Within r2SCAN with independent particles and HSE06's gap, TaW₅ReS₂₂ (P1) is found to have a spread of the onset of absorption between polarisations of 0.36 eV, an electronic permittivity by independent particles of 8.29, a limiting solar efficiency of a film 500 nm thick of 11.9 % and an absorption coefficient at 589 nm of 0.00 per μm.
La4Ti2W7O27 (P321) (wavelength: 633, thickness: 10) was studied in r2SCAN, from the optical spectrum, where its plasma energy of the free electrons equals 2.94 eV.
Within DFT (r2SCAN), HfMoB₄ (P6/mmm) is found to have a magnetic moment of 0.00 μB/atom.
Within DFT (r2SCAN), PaNi₄As₂ (P4₂/mnm) is found to have a formation energy of -0.55 eV/atom.